DFT results

Crystal & Space group & System & Theory & Remark & Result \\
\hline
HfZrTiN3 & Imm2 & neutral N vacancy (site 1 of 3), 30-atom cell & PBE & - & mean outward shift of the defect site's first shell of neighbours 0.063 Å; largest shift of a host atom 0.102 Å \\
Al2Cu & P-3m1 & neutral Cu interstitial, under +2% of biaxial strain in the (0001) plane ({111} on the underlying cubic axes), 27-atom cell & PBE & doubtful & density of states within about 0.4 eV of the Fermi level 0.298 states/eV per atom \\